## PtAu2Sn8 (space group C2/m)
DFT (r2SCAN) results
Vzz at the Pt nucleus: 16.5 ×10²¹ V/m²
Pt-site field-gradient asymmetry parameter: 0.04
Vzz at the Au nucleus: 12.7 ×10²¹ V/m²
Au-site field-gradient asymmetry parameter: 0.45
abs(CQ) for Au: 167 MHz
highest Au NQR frequency: 86.5 MHz

## orthorhombic perovskite LaYO3, La vacancy, in the growth regime where the defect forms most readily
r2SCAN with HSE06 band edges results
E_f(q = +1, EF = E_VBM): 3.16 eV
E_f(q = -1, EF = E_VBM): 5.60 eV
E_f(q = -3, EF = E_VBM): 8.44 eV

## Ti3FePd2Al3 (space group P-62m)
r2SCAN + SOC results
magnetocrystalline anisotropy constant: -0.16 MJ/m³

## Fe(O2)F2 (space group P-1)
r2SCAN+U+rVV10 results
number of 3d electrons per iron atom in filled states: 6.1
iron 3d band centre (filled states only, valence band top at zero): -3.35 eV
number of 2p electrons per oxygen atom in filled states: 3.7
oxygen 2p band centre (filled states only, valence band top at zero): -5.72 eV
number of 2p electrons per fluorine atom in filled states: 5.7
fluorine 2p band centre (filled states only, valence band top at zero): -5.21 eV

## TlScMo2O8 (space group P-3m1), holes
HSE06 + SOC results
maximum PF/τ at 300 K: 15 ×10¹⁰ W/(m K² s)
maximum PF/τ at 600 K: 22 ×10¹⁰ W/(m K² s)
maximum PF/τ at 900 K: 24 ×10¹⁰ W/(m K² s)

## K3PuO4(OH)2·2H2O (space group P21/c), at 300 K
DFT (r2SCAN) results
phononic part of the thermal conductivity: 1.0 W/m·K
monoisotopic lattice thermal conductivity: 1.0 W/m·K
heat-capacity-weighted anharmonic linewidth (% of frequency): 4.6

## Fe5Ir (space group P4/mmm), 193Ir Mössbauer spectrum
DFT (r2SCAN) results
nuclear quadrupole splitting of Ir: -0.10 mm/s
Vzz at the Ir nucleus: -0.68 ×10²¹ V/m²
Ir-site field-gradient asymmetry parameter: 0.00

## YRu2IrB (space group P4/mmm)
DFT (r2SCAN) results
Ru-site field-gradient asymmetry parameter: 0.08